| formula | symmetry | system | theory | remark | surface energy γ [J/m^2] |
|---|---|---|---|---|---|
| MgSbSe<sub>2</sub>I (010) | C2/m | 4.0 Å thick film | r²SCAN | - | 0.22 |
| Zr3PtPd2Al3 | P-62m | (10-10) surface, 17.9 Å film | r²SCAN | - | 1.99 |
| Hf3NbCN2 | Imm2 | (010) surface, 9.0 Å film | r²SCAN | - | 1.60 |
| Sr | Im-3m | (111) surface, 8.1 Å film | r²SCAN | - | 0.47 |
| CrCo5 | Cm | (010) surface, 6.2 Å film | vdW-DF2 | doubtful: it includes the strain energy of another functional's geometry | 2.13 |
| AgSbSe (010) | Pnma | 10.7 Å thick film | PBEsol | - | 0.37 |
| BaIn<sub>3</sub>Bi (100) | I4mm | 9.8 Å thick film | LDA | doubtful: it includes the strain energy of another functional's geometry | 0.51 |
| Sn<sub>6</sub>SSe<sub>5</sub> (010) | C2/m | 12.6 Å thick film | HISS | doubtful: it includes the strain energy of another functional's geometry | 0.04 |
| Pt<sub>2</sub>PdTe<sub>6</sub> (11-20) | P-31m | 10.5 Å thick film | optB86b-vdW | doubtful: it includes the strain energy of another functional's geometry | 0.76 |
| MgZn<sub>3</sub>O<sub>4</sub> (010) | P2<sub>1</sub>/m | 7.5 Å thick film | r2SCAN+D3(BJ) | - | 2.22 |
| WMn<sub>2</sub>Si (110) | Fm-3m | 4.1 Å thick film | PET-OMat-S (machine-learned potential) | - | 2.44 |
| Ag<sub>2</sub>Cu<sub>2</sub>In (10-11) | R-3m | 10.0 Å thick film | PBEsol | - | 0.63 |
| Mo<sub>3</sub>Co<sub>3</sub>Al<sub>2</sub> (10-10) | R32 | 8.0 Å thick film | PBEsol | - | 2.48 |
| Fe3Co2Pt4Ni | Pmm2 | (110) surface, 8.6 Å film | MACE-MPA-0 (machine-learned potential) | - | 1.79 |
| La2PdAgGe2 | P-6m2 | (11-20) surface, 6.6 Å film | PBEsol | - | 1.30 |
| B11 TiAg (101) | P4/nmm | 13.5 Å thick film | PBEsol | - | 1.91 |
| TiNbCAs (11-20) | P-3m1 | 6.5 Å thick film | r2SCAN+D3(BJ)-ATM | - | 2.55 |
| AuPb3 | I-42m | (100) surface, 9.0 Å film | HSE06 | doubtful: it includes the strain energy of another functional's geometry | 0.49 |
| Pt<sub>3</sub>Ag<sub>2</sub> (101) | I4/mmm | 8.3 Å thick film | optB88-vdW | doubtful: it includes the strain energy of another functional's geometry | 1.59 |
| orthorhombic CaTiO<sub>3</sub> (001) | Pnma | 5.3 Å thick film | MACE-MPA-0+D3(BJ) (machine-learned potential) | - | 1.28 |
| InGeI<sub>3</sub> (110) | Cmcm | 12.4 Å thick film | vdW-DF3-opt1 | doubtful: it includes the strain energy of another functional's geometry | 0.26 |
| Ba<sub>2</sub>ThAg<sub>2</sub>Se<sub>5</sub> (010) | C2/m | 8.7 Å thick film | HISS | doubtful: it includes the strain energy of another functional's geometry | 0.60 |
| CoGa<sub>2</sub> (010) | Fddd | 6.5 Å thick film | PBEsol | - | 1.54 |
| Hf5Fe4Zn | P4/mmm | (110) surface, 8.8 Å film | PBEsol | - | 2.24 |
| HfTiAuN (001) | Cmcm | 8.6 Å thick film | rev-vdW-DF2 | doubtful: it includes the strain energy of another functional's geometry | 2.00 |
| Ag<sub>5</sub>F<sub>3</sub>Br<sub>2</sub> (100) | C2/m | 20.6 Å thick film | SevenNet-l3i5 (machine-learned potential) | - | 0.23 |
| MgYPt2 | P4/mmm | (110) surface, 7.3 Å film | PBEsol | - | 1.15 |
| hexagonal Ni<sub>3</sub>In (0001) | - | 8.3 Å thick film | optB88-vdW | doubtful: it includes the strain energy of another functional's geometry | 1.72 |
| TaW4 | I4/m | (100) surface, 7.1 Å film | r2SCAN+SOC | doubtful: it includes the strain energy of another functional's geometry | 3.89 |
| RuPtNi<sub>2</sub>Al<sub>2</sub> (110) | P4mm | 9.9 Å thick film | LDA | doubtful: it includes the strain energy of another functional's geometry | 2.38 |
| MgZrIrAl | F-43m | (110) surface, 4.5 Å film | HSEsol | doubtful: it includes the strain energy of another functional's geometry | 1.60 |
| Pd<sub>3</sub>AgCu<sub>2</sub> (10-10) | P-3m1 | 4.7 Å thick film | HSE06 | doubtful: it includes the strain energy of another functional's geometry | 1.42 |